amorphous S-Ge (40 at.% Ge, balance S) by r²SCAN (remark: a learned potential made the glass) → low-frequency dielectric constant 10.092
amorphous Ti49Ta23Ge20Nb8 oxide by r2SCAN+rVV10 (remark: a learned potential made the glass) → harmonic phonon specific heat at 500 K 0.565 J g⁻¹ K⁻¹, harmonic phonon specific heat at 600 K 0.587 J g⁻¹ K⁻¹
amorphous Al61Nb39 oxide by r2SCAN+rVV10 (remark: a learned potential made the glass) → density (d) 3.935 g/cc, Young's modulus 125.379 GPa, mean cationic coordination number ⟨CN⟩ 5.078, average bond distance 1.888 angstrom, formation energy -3.048 eV/atom
amorphous Ge₀.₃₄Sb₀.₃₄Se₀.₃₂ by r2SCAN+rVV10 (remark: a learned potential made the glass) → harmonic phonon specific heat at 100 K 0.200 J g⁻¹ K⁻¹, harmonic phonon specific heat at 150 K 0.234 J g⁻¹ K⁻¹, harmonic phonon specific heat at 200 K 0.249 J g⁻¹ K⁻¹, harmonic phonon specific heat at 250 K 0.257 J g⁻¹ K⁻¹, harmonic phonon specific heat at 300 K 0.262 J g⁻¹ K⁻¹, harmonic phonon specific heat at 400 K 0.267 J g⁻¹ K⁻¹
amorphous Se₀.₄₉Ge₀.₂₈Te₀.₂₃ by r2SCAN+rVV10 (remark: a learned potential made the glass) → harmonic phonon specific heat at 500 K 0.277 J g⁻¹ K⁻¹, harmonic phonon specific heat at 600 K 0.279 J g⁻¹ K⁻¹
amorphous O-La (40 at.% La, balance O), H interstitial defect (Hᵢ) by HSE06 (remark: this method failed its lab check; a learned potential made the glass) → standard deviation over sites of the +1/0 transition level above the valence band edge 0.19 eV, standard deviation over sites of the 0/-1 transition level above the valence band edge 0.39 eV, standard deviation over sites of the +1/-1 transition level above the valence band edge 0.14 eV
amorphous aluminum strontium silicon barium oxynitride (Sr/(Al+Sr+Si+Ba) = 0.27, Si/(Al+Sr+Si+Ba) = 0.23, Ba/(Al+Sr+Si+Ba) = 0.05, N/(N+O) = 0.32) by r2SCAN+rVV10 (remark: a learned potential made the glass) → mass per unit volume 3.61 g/cc
amorphous La₀.₆₂Hf₀.₃₈O₁.₆₉ by r2SCAN+rVV10 (remark: a learned potential made the glass) → average Born effective charge of Hf 4.76 e, average Born effective charge of La 4.14 e, average Born effective charge of O -2.59 e